We ran r2SCAN meta-GGA on HgTi3N2 in P6_3/mmc and found that its ΔE_f is -1.40 eV atom⁻¹.
We ran r2SCAN meta-GGA on the (112) facet of Fe3Ni8 in C2/m and found that its surface energy per unit area is 2.41 J/m^2.
We ran r2SCAN meta-GGA on Ti4H9 in I4/mmm and found that its ΔE_f is -0.46 eV atom⁻¹.
We ran the RPA on formation and cohesion (on r2SCAN's orbitals) on dolomite-type BaTi(BO3)2 (remark: from hcp Ti) and found that its RPA formation energy is -3.02 eV atom⁻¹.
We ran r2SCAN meta-GGA on ZrMo2 Laves phase and found that its crystallographic density D_x is 8.60 g/cm^3, its formation energy with respect to competing phases is -107 meV per atom, its cohesive energy per atom is 5.77 eV atom⁻¹ and its DOS(E_F) is 0.50 per eV per atom. When it is measured, the density is 8605 kg/m³ (C15 Laves, polycrystal, theoretical density from lattice constant, XRD).
We ran PBEsol+DMFT at 600 K with a fixed double counting, paramagnetic on Fe13Zn3 in Amm2 and found that its E_g (DMFT, paramagnetic) is 0.0 eV, its largest single-axis instantaneous local moment from dynamical mean-field theory is 2.45 μB and its largest screened local moment along one axis from paramagnetic DMFT is 2.02 μB.
When half-Heusler TiPtGe is calculated with HSE06 hybrid DFT, the computed lowest direct bandgap is 2.57 eV, the crystallographic density D_x is 10.06 g/cm^3 and the formation energy with respect to competing phases is -236 meV per atom.
When the (114) facet of Fe5SiB2 in I4/mcm is calculated with r2SCAN meta-GGA, the surface energy per unit area is 2.48 J/m^2.